DFT results

[RPBE-D3//r2SCAN+rVV10] CH₃ on OH/H-terminated Si(100)-(2×1), one of each per dimer, with the OH groups all on one side of the dimer row, coverage 0.85 per nm², intact (remark: not checked against measurements; a self-trapped state could be lower; the gap nearly closes, so it's sensitive to the cell and method; at best metastable, as a reacted form is lower in r2SCAN+rVV10; a bond of the surface opens): E_ads (negative for stable adsorption) = -1.01 eV
[RPA+rSE@PBEsol//r2SCAN+rVV10] EtOH adsorbed on a free monolayer of MoS2, coverage 0.72 per nm², intact (remark: not checked against measurements): E_ads (negative for stable adsorption) = -0.30 eV
[r2SCAN+rVV10//rev-vdW-DF2] CH₄ adsorbed on Mo(321) already carrying 5.4 C adatoms per square nanometre, 1.11 nm² cell (remark: the same calculation in rev-vdW-DF2 missed its lab check on clean surfaces; the surface itself rearranges; the layer rearranges into a lower form than its reference; the layer has a lower arrangement that the search missed): adsorption energy (negative values indicate binding) = -0.54 eV
[rev-vdW-DF2//r2SCAN+rVV10] HfBr₄ on amorphous SiO₂ bearing 2.1 nm⁻² –OSi(CH3)3 and 2.1 nm⁻² OH, coverage 0.69 per nm², intact (remark: not checked against measurements; distant slab atoms move, so it may depend on the cell's size; one small patch, and a learned potential made the glass; the surface is metastable, as it has a lower form): E_ads (negative for stable adsorption) = -1.10 eV